Computed values

Task: estimate the ωB97M-V//ωB97X-D3(BJ) result for the ligand redistribution ZrF4(g) + Si2H6(g) → ZrHF3(g) + SiH3SiH2F(g) (remark: not checked against measurements).
Answer: 298 K reaction enthalpy 100.6 kJ/mol, free enthalpy of reaction Δ_rG at 100 °C and 1 bar 90.7 kJ/mol, free enthalpy of reaction Δ_rG at 200 °C and 1 bar 88.2 kJ/mol, free enthalpy of reaction Δ_rG at 300 °C and 1 bar 85.7 kJ/mol and free enthalpy of reaction Δ_rG at 400 °C and 1 bar 83.3 kJ/mol

Q: What does r²SCAN-D4//PBE0-D3(BJ) give for the gas-phase reaction Rh(acac)(chd) + H2 → RhH(chd) + Hacac (acac: acetylacetonato, chd: 1,3-cyclohexadiene) (remark: not checked against measurements)?
A: The ΔH_298K for the reaction is 182.1 kJ/mol.